DFT results

MACE-MPA-0 (machine-learned potential) gives CuBa$_2$O$_3$ (space group Immm) (-1.5% isotropic strain within the (001) plane) a volume per atom of 17.2 Å3/atom. DFT (LDA) gives Sr2TeI2 (space group P-3m1) (-1% biaxial strain in the (0001) plane) (remark: without LO-TO splitting) a maximum zone-center phonon frequency (no LO-TO splitting) of 159 cm⁻¹. r²SCAN+SOC gives ZnCd$_4$STe$_4$ (space group R3m) (remark: doubtful: it includes the strain energy of another functional's geometry) an E$_{form}$ of -0.58 eV per atom. DFT (r2SCAN) predicts that ZnN$_2$ (space group P6/mmm) has a calculated electronic band gap of 0.00 eV.